Compound & Symmetry & Theory & Computed band gap [eV] \\
\hline
Ta12Re4PdSe2 (tantalum rhenium palladium selenide) & I4/mmm & DFT-r2SCAN & 0.00 \\
AgAuSe3 (silver gold selenide) & C2/c & DFT-HSE06 & 1.14 \\
BaPb2Cl6 (barium lead chloride) & P-31m & HSEsol & 4.43 \\
Pb2PtI6 (lead platinum iodide) & C2/m & DFT-HSE06 & 1.84 \\